DFT results

HfNb₂O₇ (space group Pa3̄, cubic) / r2SCAN / hole mass (harmonic mean over directions): 5.207 m_e
NbVAg₈ (space group Cmmm, orthorhombic) / PBEsol / bulk modulus: 137 GPa
AgRhCo4Al6 (space group I4/mmm) / PBEsol / formation energy: -0.58 eV/atom
VW₃ (space group P4/mmm, tetragonal) / r2SCAN+D3(BJ) / density of states within about 0.2 eV of the Fermi level: 0.355 states/eV per atom / mean Fermi velocity: 7.352 10⁵ m/s / Drude plasma energy (mean over directions): 6.547 eV / Drude plasma energy (in the basal plane): 6.474 eV / Drude plasma energy (along c): 6.691 eV / resistivity times mean free path, ρλ (mean over directions): 10.51 10⁻¹⁶ Ω m²
ScRhCu₂ (space group P4/mmm, tetragonal) / LDA (remark: without LO-TO splitting) / highest zone-center phonon frequency: 271 cm-1
Ra2SrCaBr8 (space group C2/m) / SG4 (remark: doubtful) / hole mass (harmonic mean over directions): 1.103 m_e
Sr₂SeH₂ (space group I4/mmm, tetragonal) / PBEsol / volume: 19.6 Å³/atom
TiN (space group P6̄2m, hexagonal) / HSE06 / formation energy: -1.44 eV/atom; vs measured: TiN (fcc metal lattice, Fm-3m): formation enthalpy -337.9 kJ/mol (298 K)
Si₂Te (space group Cmcm, orthorhombic), at a pressure of 8 GPa / LDA (remark: without LO-TO splitting) / highest zone-center phonon frequency: 546 cm-1
HfSb2 (space group P4/nmm) / MS1 / formation energy: -0.39 eV/atom
MgZnSeTe (space group R3m, rhombohedral), (0001) biaxial strain, ε = -0.8% / SevenNet-l3i5 (machine-learned potential) / energy relative to the unstrained cell: 1.067 meV/atom / mean in-plane stress, positive in tension: -0.755 GPa
CaPtN (space group P42/mmc), +4.5% biaxial strain in the (110) plane / r2SCAN+SOC / volume: 17.5 Å³/atom